{"formula": "hafnium titanium nitride Hf3TiN", "sg": "C2/m, no. 12", "xc": "DFT (r2SCAN)", "states at the Fermi level per eV per atom of its element (Hf 5d)": 0.98, "states at the Fermi level per eV per atom of its element (Ti 3d)": 1.30, "states at the Fermi level per eV per atom of its element (N 2p)": 0.059}
{"formula": "hafnium titanium nitride HfTi5N5", "sg": "C2/m, no. 12", "xc": "DFT (r2SCAN)", "states at the Fermi level per eV per atom of its element (Hf 5d)": 0.19, "states at the Fermi level per eV per atom of its element (Ti 3d)": 0.94, "states at the Fermi level per eV per atom of its element (N 2p)": 0.086}
{"formula": "ScPdZn11", "sg": "C2/m", "xc": "DFT (r2SCAN)", "states at the Fermi level per eV per atom of its element (Sc 3d)": 1.39, "states at the Fermi level per eV per atom of its element (Pd 4d)": 0.24, "states at the Fermi level per eV per atom of its element (Zn 3d)": 0.009}
{"formula": "Cu12GaAl3", "sg": "P4/mmm", "xc": "DFT (r2SCAN)", "states at the Fermi level per eV per atom of its element (Cu 3d)": 0.096, "states at the Fermi level per eV per atom of its element (Ga 4s)": 0.071, "states at the Fermi level per eV per atom of its element (Ga 4p)": 0.50, "states at the Fermi level per eV per atom of its element (Al 3p)": 0.48}
{"formula": "intermetallic Mg6Ag5Ga", "sg": "Cmmm, no. 65", "xc": "DFT (r2SCAN)", "states at the Fermi level per eV per atom of its element (Ag 4d)": 0.026, "states at the Fermi level per eV per atom of its element (Ga 4s)": 0.077, "states at the Fermi level per eV per atom of its element (Ga 4p)": 0.40}
{"formula": "intermetallic Ca2Ni2In", "sg": "Cmmm, no. 65", "xc": "DFT (r2SCAN)", "states at the Fermi level per eV per atom of its element (Ca 3d)": 0.26, "states at the Fermi level per eV per atom of its element (Ni 3d)": 0.77, "states at the Fermi level per eV per atom of its element (In 5s)": 0.051, "states at the Fermi level per eV per atom of its element (In 5p)": 0.67}
{"formula": "intermetallic Mg2Zn2Ga3", "sg": "C2/m, no. 12", "xc": "DFT (r2SCAN)", "states at the Fermi level per eV per atom of its element (Zn 3d)": 0.009, "states at the Fermi level per eV per atom of its element (Ga 4s)": 0.088, "states at the Fermi level per eV per atom of its element (Ga 4p)": 0.37}
{"formula": "intermetallic Ru4Rh2Pt3", "sg": "C2/m, no. 12", "xc": "DFT (r2SCAN)", "states at the Fermi level per eV per atom of its element (Ru 4d)": 1.03, "states at the Fermi level per eV per atom of its element (Rh 4d)": 0.97, "states at the Fermi level per eV per atom of its element (Pt 5d)": 0.70}